Calculations on orthorhombic LiCa2LaSeS3 in Pnma with DFT (r2SCAN) yield a formation energy from the elements of -2.2 eV per atom.
With r²SCAN+rVV10, we obtain for orthorhombic In2Se5 in P2_12_12_1 a crystallographic density D_x of 5.20 g/cm^3, a formation energy ΔE_cp relative to the most competing phases of 31 meV/atom and a cohesive energy E_c of 3.14 eV per atom.
Calculations on a H_{i} center in hexagonal Nd3Er4Pt3 in P6_3mc with DFT (r2SCAN) (remark: 4f moments left out) yield a binding energy E_b of one inserted H atom of 1.00 eV, a relaxation volume of one H interstitial of 1.3 Å3 and a total magnetic moment of the cell with one extra H atom relative to the pristine cell of -1.37 Bohr magnetons.
Calculations on the (001) surface plane of triclinic RuVO2F6 in P1 with r²SCAN+rVV10 yield a χ (semilocal DFT) of 8.24 eV and a depth of the valence band maximum below the vacuum level in semilocal DFT of 9.32 eV.
Calculations on cubic TiGeF6 in P2_13 with DFT (r2SCAN) yield a volume of 17 A^3/atom.
Calculations on tetragonal Ta28HgTe4Se4 in P-42m with r²SCAN+rVV10 yield a magnetization M of 0.0 Bohr magnetons per atom.
Calculations on BeZnAsI in Pna21 with hybrid DFT (HSE06) yield a computed minimum direct band gap of 3.03 eV and a computed electronic band gap E_g with SOC included of 2.84 eV.
With DFT (r2SCAN), we obtain for BeGe2Si28N40 in Pm a magnetization M of 0.0 Bohr magnetons per atom.
Calculations on Nb4VBi2 in I4/mmm with DFT (r2SCAN) yield a volume of 22 A^3/atom.
With DFT (r2SCAN), we obtain for tetragonal Ti6C2O in P4_2/mnm a compression modulus of 196 GPa.
Calculations on BaRhIn in P21/c with r²SCAN+rVV10 yield a magnetization M of 0.0 Bohr magnetons per atom.
With DFT (r2SCAN), we obtain for Hf2N2Po in P63/mmc a crystallographic density D_x of 11.61 g/cm^3, a cohesive energy E_c of 6.38 eV per atom and a DOS at the Fermi level of 0.16 per eV per atom.
Calculations on tetragonal Sr4Bi2O in I4/mmm with HSE06 with spin-orbit coupling yield a HSE06 direct–fundamental gap difference including SOC of 0.00 eV and an E_g(HSE06) − E_g(HSE06+SOC) of 0.46 eV.
With DFT (r2SCAN), we obtain for the (100) surface plane of orthorhombic Zr5Pt2In4 in Pbam a surface energy per unit area of 1.6 J/m².
Calculations on hexagonal W3MoC4 in P6_3/mmc with DFT (r2SCAN) yield a volume of 10 A^3/atom.
Calculations on tetragonal CaSn2Te3 in I4/mmm with DFT (r2SCAN) yield a crystallographic density D_x of 5.61 g/cm^3, a formation energy ΔE_cp relative to the most competing phases of 12 meV/atom and a cohesive energy E_c of 3.36 eV per atom.